{"compound": "(20-21)-oriented hexagonal Laves phase MgIr2 surface", "method": "r2SCAN", "surface formation energy [J/m2]": 2.07}
{"compound": "Mg2Pd3Au", "space_group": "Cmmm", "method": "r2SCAN", "volume per atom [Å^3/atom]": 15.8}
{"compound": "GdGaO3", "space_group": "Pnma", "method": "HSE06", "net spin moment [μB/atom]": 0.00}
{"compound": "Li2SrP2", "space_group": "I4/mmm", "method": "r2SCAN", "mass density [g cm⁻³]": 2.93, "energy above the convex hull of competing phases [meV per atom]": -18, "atomization energy per atom [eV per atom]": 3.33}